| formula | symmetry | system | method | remark | result |
|---|---|---|---|---|---|
| In4GeP2Te | I-42m | - | PET-OMAD-S+D3(BJ) (machine-learned potential) | without LO-TO splitting | highest Γ-point phonon frequency 310 cm^-1 |
| ordered Al0.4Ga0.6P0.8As0.2 | R3m | - | PET-OMAD-S (machine-learned potential) | - | ΔEf -0.4 eV atom⁻¹ |
| Be3HgS4 | P-43m | - | LDA | - | B0 91 GPa |
| CSe2 | P4_2/mnm | at 0.5 GPa | PBEsol+D3(BJ) | - | volume per atom 25 A^3/atom |